monoclinic ordered Cd0.5Hg0.5Se0.5Te0.5 (space group Pm, monoclinic) (-0.8% uniaxial strain along [001]) was studied in PBEsol, where its lowest zone-centre optic mode frequency (negative when imaginary) equals 20.22 cm^-1.

chalcopyrite ZnGeP2 (space group I-42d) (+1% biaxial strain in the (110) plane) was studied in SevenNet-0 (machine-learned potential), where its lowest zone-centre optic mode frequency (negative when imaginary) equals 88.95 cm^-1.

Within PBEsol, monoclinic ordered Mg0.25Cd0.5Hg0.25S0.25Se0.75 (space group Pm, monoclinic) is found to have a lowest zone-centre optic mode frequency (negative when imaginary) of 25.83 cm^-1.

Within CHGNet 0.3.0 (machine-learned potential), A15 SnMo3 (space group Pm-3n, cubic) (-2% biaxial strain in the (001) plane) is found to have a lowest zone-centre optic mode frequency (negative when imaginary) of 68.06 cm^-1.

Within BEEF-vdW, double perovskite WCdBa2O6 is found to have a lowest zone-centre optic mode frequency (negative when imaginary) of -93.65 cm^-1.

Within EAM (force field), orthorhombic AlCuW2 (space group Pmmm, orthorhombic) is found to have a lowest zone-centre optic mode frequency (negative when imaginary) of -58.71 cm^-1.

monoclinic InHgAgSe3 (space group Cm, monoclinic) was studied in PBEsol, where its lowest zone-centre optic mode frequency (negative when imaginary) equals 21.54 cm^-1.

Within rVV10, orthorhombic ordered Si0.5Ge0.5Cl2 (space group Pmn21, orthorhombic) (+3% biaxial strain in the (100) plane) (remark: doubtful: two programs disagree under rVV10) is found to have a lowest zone-centre optic mode frequency (negative when imaginary) of 11.13 cm^-1.